[vdW-DF-cx] trigonal Pb5SnS5Te [P3m1]: density of states within about 0.4 eV of the Fermi level = 0.081 states/eV per atom
[HSEsol] orthorhombic Ti2Ir2RhPt3 [Fmmm]: density of states within about 0.4 eV of the Fermi level = 0.372 states/eV per atom, highest zone-centre vibration of the computed cell = 254.8 cm⁻¹, energy of mixing from TiIrPt2 and TiIrRh2 in the P4/mmm structure = -26.53 meV/atom
[rSCAN] MgMnPt2 [Pmmm], at 4.5 GPa: density of states within about 0.4 eV of the Fermi level = 0.288 states/eV per atom, largest spin moment on one atom = 4.071 μB
[hybrid DFT (HSE06)] rhombohedral Mg2RhAl3 [R-3m]: density of states within about 0.4 eV of the Fermi level = 0.276 states/eV per atom
[DFT-LDA] tetragonal Mg4Mn4SnSi2Ge [I4mm]: density of states within about 0.4 eV of the Fermi level = 0.604 states/eV per atom, spin polarisation near the Fermi level = -8.73 %, largest spin moment on one atom = 1.684 μB
[DFT (r2SCAN)] V4SiSe8 [F-43m]: density of states within about 0.4 eV of the Fermi level = 0.365 states/eV per atom, spin polarisation near the Fermi level = -41.30 %, largest spin moment on one atom = 1.063 μB
[hybrid DFT (HSE06)] BaRh2Cd [R-3m]: density of states within about 0.4 eV of the Fermi level = 0.338 states/eV per atom
[HSEsol] monoclinic Ga2BiSbS4 [P2]: density of states within about 0.4 eV of the Fermi level = 0.098 states/eV per atom, highest zone-centre vibration of the computed cell = 365.4 cm⁻¹
[DFT (r2SCAN)] NbWRu6Si4 [I4/mmm], at 4 GPa: density of states within about 0.4 eV of the Fermi level = 0.453 states/eV per atom
[BLYP] monoclinic Ga2B2N2SbAs [Cm]: density of states within about 0.4 eV of the Fermi level = 0.081 states/eV per atom
[WC] tetragonal AuSn [I4/mmm]: density of states within about 0.4 eV of the Fermi level = 0.456 states/eV per atom
[HISS] tetragonal Mg2Y6Ga3Si [I4mm], biaxial ε∥ = -1.6%, (001) plane: density of states within about 0.4 eV of the Fermi level = 0.454 states/eV per atom, energy relative to the unstrained cell = 3.914 meV/atom, mean in-plane stress, positive in tension = -1.495 GPa
[TPSS] orthorhombic IrW3O8 [Immm]: density of states within about 0.4 eV of the Fermi level = 0.468 states/eV per atom
[SCAN+rVV10] orthorhombic AgBiS [Pnma], using the AgSbS cell parameters: density of states within about 0.4 eV of the Fermi level = 0.097 states/eV per atom
[AM05] ZrTiZnN [P2/m]: density of states within about 0.4 eV of the Fermi level = 0.564 states/eV per atom
[DFT (r2SCAN)] IrO2 [P42/mnm]: density of states within about 0.4 eV of the Fermi level = 0.464 states/eV per atom